compound & space group & system & theory & strain energy [meV/atom] & average in-plane normal stress (+ tensile, − compressive) [GPa] \\
\hline
ordered In0.25Al0.75N & P3m1 & (0001) plane strained biaxially by +2.4%, remaining dimensions unchanged & DFT (r2SCAN) & 17.45 & 9.777 \\